Calculated properties

* W2O3S3 [No. 35], at 4 gigapascals: rev-vdW-DF2 V/N 19.7 Å^3/atom